Computed values

Ba3AmRu2O9 [P6_3/mmc, hexagonal] by r2SCAN => E_f -2.41 eV per atom
Na4IrO5 [I4] by r2SCAN => calculated E_g^dir 0.89 eV, calculated fundamental gap including spin–orbit effects 0.62 eV
Sr3Rh2PaO9 [C2/m] by r2SCAN => calculated band-gap energy 0.00 eV
CsCuTeBr6 [C2] by HSE06 => calculated band-gap energy 2.21 eV
Na4Ca2SiP4 [Cc, monoclinic] by r2SCAN => V_zz at the Si nucleus -0.98 ×10²¹ V/m², EFG asymmetry parameter η at the Si site 0.78
Ni2PdCuN [P4/mmm, tetragonal] by HSE06 => calculated band-gap energy 0.00 eV
Zn8Si [I4/mmm] by r2SCAN => density of electronic states at ε_F 0.28 per eV per atom
SrAg2GaAl [P4/nmm, tetragonal] by r2SCAN => unscreened Drude plasma frequency ħω_p 5.61 eV, smallest principal Drude plasma energy ħω_p 4.49 eV, position of the lowest plasmon resonance 10.37 eV, Q_LSP (−ε′/ε″) at 633 nm 1.4, fraction of incident sunlight absorbed by an opaque specimen 24 %, visible transmittance T_vis at a film thickness of 10 nm 37 %
Ti4Co5Cu [P4/mmm, tetragonal] by r2SCAN => elastic constant C11 276 GPa, elastic constant C12 115 GPa, elastic constant C13 102 GPa, elastic constant C33 286 GPa, elastic constant C44 98.9 GPa, elastic constant C66 112 GPa
Ca3Au5Zn6 [Pmmn, orthorhombic] by r2SCAN => density of electronic states at ε_F 0.37 per eV per atom
CaNi2(PO4)2 [R-3, rhombohedral] by r²SCAN+U shifted to the HSE06 gap => direct absorption edge (α = 1 μm⁻¹) 5.62 eV, calculated absorption onset relative to the band gap 0.00 eV, direct absorption edge (α = 10 μm⁻¹) 5.71 eV, direct optical absorption coefficient α at λ = 589 nm 0.00 per μm, ideal solar conversion efficiency of a 0.5 micron thick PV cell without phonon-assisted absorption 0.0 %
D024 TiPt3 [P6_3/mmc, hexagonal] by r2SCAN => real relative permittivity (n² − k²) at 633 nm 20, dielectric loss factor ε″ at 633 nm wavelength 40